r²SCAN gives TlCu14In7Ga6O28 in P-3, trigonal (temperature: 300, carriers: electrons, doping: 19) an electron mobility μe at 300 K along the second-highest-mobility axis (AMSET) of 97 cm² V⁻¹ s⁻¹, a relative contribution of polar optical phonons to electron scattering in the pure crystal at 300 K of 92 %, a Fröhlich scattering rate for electrons in the pristine material at 300 K of 33.4 per ps, an electron mobility at n = 10¹⁹ cm⁻³ and 300 K (AMSET) of 65 cm² V⁻¹ s⁻¹, an electron conductivity σn at 300 K (10¹⁹ electrons/cm³, AMSET) of 105 S/cm and an n-type PF_max at 300 K (AMSET, best axis) of 5.3 μW/(cm K²). r²SCAN gives AlSiTe in R-3m, rhombohedral (temperature: 300, carriers: electrons, doping: 19) an electron mobility μe at 300 K along the second-highest-mobility axis (AMSET) of 131 cm² V⁻¹ s⁻¹, a relative contribution of polar optical phonons to electron scattering in the pure crystal at 300 K of 64 %, a Fröhlich scattering rate for electrons in the pristine material at 300 K of 13.1 per ps, an electron mobility at n = 10¹⁹ cm⁻³ and 300 K (AMSET) of 66 cm² V⁻¹ s⁻¹, an electron conductivity σn at 300 K (10¹⁹ electrons/cm³, AMSET) of 106 S/cm and an n-type PF_max at 300 K (AMSET, best axis) of 62.0 μW/(cm K²).